Simulation summary

compound  symmetry  case  theory  remark  result
tetragonal LaCoAsN  P4/nmm  -  r2SCAN  -  unscreened Drude ħω_p 3.18 eV; smallest principal Drude plasma energy ħω_p 2.51 eV; lowest plasmon energy ħω_pl 14.09 eV; fraction of incident sunlight absorbed by an opaque specimen 65 %; visible light transmittance of a 10 nm film 44 %; spectral extent of optical hyperbolicity 0.00 eV
monoclinic C$_2$H$_5$ClCuO$_4$  P2$_1$/c  -  r2SCAN+rVV10 shifted to the HSE06 gap  -  direct-transition absorption onset at α = 1 × 10⁴ cm⁻¹ 3.98 eV; theoretical E$_{onset}$ − E$_g$ 0.08 eV; direct-transition absorption onset at α = 10 × 10⁴ cm⁻¹ 4.84 eV; α$_{direct}$ at λ = 589 nm 0.00 per μm; photovoltaic efficiency limit of a 0.5 μm film from direct optical transitions 0.0 %
monoclinic Tl$_2$BaPaSe$_4$  P2/m  -  r2SCAN+rVV10  -  net magnetization 0.12 μB per atom
3R-Nb$_2$CS$_2$  -  -  r2SCAN+rVV10  -  shear modulus G 48.0 GPa; Young's modulus 119 GPa; Poisson coefficient 0.24; ρ 5.44 g/cm3; bulk modulus 54.9 GPa; elastic anisotropy index Aᵁ 5.9
monoclinic C$_{13}$H$_{18}$N$_2$O$_4$  Cc  -  r2SCAN+rVV10  -  electron DOS effective mass 11 m_0; effective DOS N$_c$ (T = 300 K) 8.8e+20 cm^-3; CB1–CB2 separation 0.00 eV; effective mass of a hole (m*$_h$) 36 m_0; m$_h$* (DOS) 17 m_0; effective density of states at the valence band edge at 300 K 1.8e+21 cm^-3
V5O12  C2  -  r2SCAN+U  -  hole effective mass along the a axis 2.3 m_0; hole mass along the b-axis 35 m_0
monoclinic Na$_3$YSc$_2$Se$_6$  C2/m  -  r2SCAN  -  mean Bader charge on sodium atoms 0.86 e; mean Bader charge on yttrium atoms 1.97 e; mean Bader charge on scandium atoms 1.83 e; mean Bader charge on selenium atoms -1.37 e
monoclinic Sc$_4$ZrRh  C2/m  -  r2SCAN  -  local magnetic moment on Zr -0.17 Bohr magnetons
orthorhombic PbIn$_2$PuO$_8$  Cmmm  -  r2SCAN  -  VB1–VB2 splitting in the spin channel of the VBM 0.58 eV
tetragonal ordered SrZn$_2$Sn$_{0.5}$Ge$_{1.5}$  P-4m2  -  r2SCAN  -  elastic constant C$_{11}$ 99.4 GPa; elastic constant C$_{12}$ 48.4 GPa; elastic constant C$_{13}$ 35.1 GPa; elastic constant C$_{33}$ 125 GPa; elastic constant C$_{44}$ 29.6 GPa; elastic constant C$_{66}$ 35.8 GPa
monoclinic RbBeSnCl$_5$  C2/c  -  r2SCAN+rVV10 shifted to the HSE06 gap  -  direct-transition absorption onset at α = 1 × 10⁴ cm⁻¹ 3.83 eV; theoretical E$_{onset}$ − E$_g$ 0.27 eV; direct-transition absorption onset at α = 10 × 10⁴ cm⁻¹ 4.43 eV; α$_{direct}$ at λ = 589 nm 0.00 per μm; photovoltaic efficiency limit of a 0.5 μm film from direct optical transitions 0.2 %
orthorhombic Ti$_4$NbIr$_3$  Pmmm  -  r2SCAN  -  interband contribution to ε$_2$ at 3 eV 18; interband contribution to ε$_2$ at 5 eV 13
orthorhombic C$_4$H$_6$N$_8$O$_4$  Fdd2  -  r2SCAN+rVV10  -  electron DOS effective mass 9.4 m_0; effective DOS N$_c$ (T = 300 K) 7.2e+20 cm^-3; CB1–CB2 separation 0.00 eV; effective mass of a hole (m*$_h$) 4.7 m_0; m$_h$* (DOS) 9.6 m_0; effective density of states at the valence band edge at 300 K 7.5e+20 cm^-3
orthorhombic AuAlSe$_2$  Ibam  -  r2SCAN+rVV10  -  elastic constant C$_{11}$ 66.7 GPa; elastic constant C$_{12}$ 21.9 GPa; elastic constant C$_{13}$ 21.9 GPa; elastic constant C$_{22}$ 26.8 GPa; elastic constant C$_{23}$ 13.7 GPa; elastic constant C$_{33}$ 83.5 GPa
trigonal Rb$_3$Zn$_2$MnF$_9$  P-3m1  -  r2SCAN+U  -  EFG tensor eigenvalue V$_{zz}$ for Zn 0.07 ×10²¹ V/m²; EFG asymmetry parameter η at the Zn site 0.07; magnitude of C$_Q$(Zn) 0.207 MHz; highest zero-field quadrupole resonance frequency of the Zn nuclei 0.062 MHz; EFG tensor eigenvalue V$_{zz}$ for Mn -0.166 ×10²¹ V/m²; EFG asymmetry parameter η at the Mn site 0.02
orthorhombic Er$_2$PoS$_2$  Immm  -  HSE06  4f levels left out  theoretical energy band gap 2.14 eV
TiTaNb2C4  P2/m  -  r2SCAN  -  unscreened Drude ħω_p 6.49 eV; smallest principal Drude plasma energy ħω_p 6.26 eV; lowest plasmon energy ħω_pl 23.12 eV; plasmonic figure of merit −ε′/ε″ at 633 nm 0.02; fraction of incident sunlight absorbed by an opaque specimen 42 %; visible light transmittance of a 10 nm film 45 %
YOS  Cmce  -  r2SCAN  -  atomic volume 16.6 Å3/atom
orthorhombic CaRuB$_4$  Cmmm  99Ru Mössbauer spectrum  r2SCAN  -  Ru IS vs. Ru metal -0.17 mm/s; Ru quadrupole coupling constant 0.24 mm/s; EFG tensor eigenvalue V$_{zz}$ for Ru 3.09 ×10²¹ V/m²; EFG asymmetry parameter η at the Ru site 0.62
BaPd2Zn2  I4/mmm  -  r2SCAN  -  real part of the relative permittivity at 633 nm -2.3; Im(ε) at 633 nm 17
cubic Rh$_2$NiGa  Fm-3m  -  r2SCAN + SOC  -  spin contribution to the magnetization 0.46 T
triclinic C$_{28}$H$_{40}$Cl$_4$N$_2$Nb  P1  -  HSE06  -  theoretical energy band gap 1.46 eV
C14H20FNOS  P21  -  r2SCAN+rVV10 shifted to the HSE06 gap  -  direct-transition absorption onset at α = 1 × 10⁴ cm⁻¹ 5.24 eV; theoretical E$_{onset}$ − E$_g$ 0.43 eV; direct-transition absorption onset at α = 10 × 10⁴ cm⁻¹ 5.53 eV; α$_{direct}$ at λ = 589 nm 0.00 per μm; photovoltaic efficiency limit of a 0.5 μm film from direct optical transitions 0.0 %
Sr3Au4Zn2  C2/m  -  r2SCAN  -  interband contribution to ε$_2$ at 3 eV 6.0; interband contribution to ε$_2$ at 5 eV 5.3